Crystal; Space group; Method; Limiting barrier from CdTe by HSE06 [eV]; Barrier for holes from CdTe by HSE06 at the most stable face [eV]; Barrier for electrons from CdTe by HSE06 at the most stable face [eV]
cubic BeTe(110) slab; No. 216; band alignment (HSE06, as a correction to r2SCAN+rVV10); -0.07; -0.07; 1.19